Calculated properties

Compound, Case, Functional, Remark, Result
"bcc Nb Σ9 (114)[1-10] symmetric tilt grain boundary, O diffusion", -, RPBE, the same calculation in r2SCAN missed its lab check, migration barrier of the interstitial O (along [1-10]) 0.91 eV; migration barrier of the interstitial O (along [22-1]) 1.03 eV
O diffusion along the (21-31) twin boundary in hcp Ru, -, r²SCAN, this method missed its lab check, "migration barrier of the interstitial O (along [-12-1-3]) 0.60 eV; migration barrier of the interstitial O (in the plane, perpendicular to [-12-1-3]) 1.71 eV"
O diffusion along the coincidence interface of Rh(111) with β-Si3N4(0001), "matched at 25:3 surface cells, rotated by 30°, Si3N4 strained by 2% and 2%", RPBE, "the same calculation in r2SCAN missed its lab check; an idealized interface; metastable, as the host can rebuild around the defect", migration barrier of the interstitial O (along [-101]) 1.59 eV; migration barrier of the interstitial O (along [1-21]) 1.59 eV